First-principles data

GLLB-SC predicts that CuCNS in P6_3mc (uniaxial strain ∥ [1-100]: -2.4%) has a reciprocal of the direction-averaged inverse hole effective mass of 0.791 mₑ.